We ran HSE on Th3AmO8 (R-3m) and found that its computed direct gap E_g^dir is 2.44 eV.
When Ba2InTiS5 (Cmc21) is calculated with r²SCAN+rVV10, the ΔE_hull is 50 meV per atom, the crystal binding energy relative to isolated atoms is 4.82 eV/atom and the ρ is 4.41 g/cm3.
When Cs2ZnPb (Cmcm) is calculated with r²SCAN, the r2SCAN-calculated gap in the absence of spin-orbit effects is 0.69 eV.
When Ti4CoNiAs2 (Pm) is calculated with r²SCAN (remark: metallic, and in good metals electrons carry most of the heat), the Pugh's ratio B/G is 1.89, the longitudinal sound velocity is 6.36 km/s, the sound velocity v_T (shear mode) is 3.54 km/s, the average sound speed v_avg is 3.95 km/s, the Debye temperature θ_D is 478 K and the minimum lattice thermal conductivity κ_min is 1.2 W m-1 K-1.
When YRhNpO6 (P-31c) is calculated with r²SCAN+U, the nearest-neighbour Rh–O distance is 2.03 Å, the nearest-neighbour Np–O distance is 2.08 Å and the nearest-neighbour Y–O distance is 2.28 Å.
When BaAu2BiSb (P4/nmm) is calculated with r²SCAN+rVV10, the volume-normalized absorption cross section of a small nanosphere in water (400–700 nm) is 16 μm²/μm³ and the volume-normalized absorption cross section of a small nanosphere in water (700–1350 nm) is 6.7 μm²/μm³.
When YCrSnO6 (Cc) is calculated with r²SCAN+U shifted to the HSE06 gap, the computed onset energy in excess of the band gap E_g is 0.12 eV, the absorption threshold for vertical transitions at α = 10 μm⁻¹ is 1.99 eV, the direct contribution to the absorption coefficient at 589 nm is 29 per μm and the limiting efficiency of a 0.5-micrometre-thick solar cell based on the direct absorption spectrum is 24.1 %.
We ran r²SCAN+rVV10 on RbSbSe2 (P-1) and found that its nearest-neighbour Sb–Se distance is 2.54 Å and its nearest-neighbour Rb–Se distance is 3.36 Å.
When ScCuIn2 (Cmcm) is calculated with r²SCAN, the real part of the dielectric function at 633 nm is 0.51 and the ε″(633 nm) is 20.
We ran r²SCAN on Y2ScPd (P4/mmm) and found that its C11 is 118 GPa, its C12 is 36.6 GPa, its C13 is 45.5 GPa, its C33 is 74.5 GPa, its C44 is 34.4 GPa and its C66 is 29.9 GPa.
We ran r²SCAN+U+rVV10 on Cs3LiCo2Br8 (P-3m1) and found that its ΔE_hull is 30 meV per atom and its ρ is 4.03 g/cm3.
When TlLu(SeO4)2 (P-3m1) is calculated with r²SCAN, the in-plane (ab) hole effective mass is 14 mₑ and the hole effective mass along the c axis is 8.5 mₑ.